First-principles data

Crystal, System, Theory, Remark, Result
"amorphous multicomponent oxide with In, Ga and Zn cations in a mole ratio of 1:4:1", "O atom (bonded to 1 In and 2 Ga; 2.98 Å from the defect) at an O vacancy (charge +2; the missing O was bonded to 2 Ga and 1 Zn; nearest metals Ga at 1.9 Å, Zn at 2.1 Å, Ga at 2.6 Å, Ga at 3.4 Å and Ga at 3.4 Å)", HSE06 on r2SCAN geometries, such values missed their lab check; a learned potential made the glass; includes a lasting rearrangement of the glass, ¹⁷O quadrupolar coupling constant C_Q 4.98 MHz
Ni(CO)* → Ni* + CO* on the Si-terminated NiSi2(111) surface with 10.4 Si nm⁻² preadsorbed, 1.15 nm² cell, r2SCAN+rVV10//rev-vdW-DF2, the same calculation in rev-vdW-DF2 missed its lab check on clean surfaces' barriers; the surface itself rearranges, reaction barrier measured from the adsorbed reactant 1.45 eV; reverse activation energy relative to the separately adsorbed products 0.25 eV
amorphous In-Zn oxide (In:Zn = 1:1), "O atom (bonded to 4 In; 3.10 Å from the defect) at an O vacancy holding one H (charge -1; as H on metal; the missing O was bonded to 3 In; nearest metals In at 2.1 Å, In at 2.2 Å, In at 2.3 Å, Zn at 3.1 Å and Zn at 3.2 Å)", LAK on r2SCAN geometries, "such values missed their lab check; a learned potential made the glass; it may ionize in a larger cell; metals trap two of the electrons, and in HSE06 such forms are almost never as stable as charge +1", ¹⁷O quadrupolar coupling constant C_Q -3.91 MHz
Ru(10-10) with 1.1 F per nm² on its terrace, "etch step *RuO2 + *F → RuO2F(g) (the Ru is an adatom, and takes F from the terrace), 0.92 nm² cell", RPBE//r2SCAN+rVV10, not checked against measurements; its electronic state is in doubt; r2SCAN+rVV10's magnetism here may be an artefact; the open-shell product is less sure, "overall activation energy with desorption included, taken as the largest climb from any state to a later one 4.83 eV"